Computed values

formula; symmetry; theory; G_VRH [GPa]; Hill-averaged Young's modulus [GPa]; highest Gamma-point phonon wavenumber of the calculated cell [cm^-1]; Voigt-Reuss-Hill Poisson ratio ν_VRH; longitudinal acoustic velocity (polycrystalline average) [km/s]; transverse elastic wave velocity in the polycrystal [km/s]
Cs2AcLaSe4; P2/m, No. 10; DFT (PBEsol); 18.01; 45.77; 149.6; 0.271; 3.244; 1.819